Simulation summary

- tetragonal InPuOTe2 [P4/nmm]: r²SCAN+rVV10 saturation magnetic polarisation Js 0.41 T, spin polarization of the density of states at the Fermi level 90 %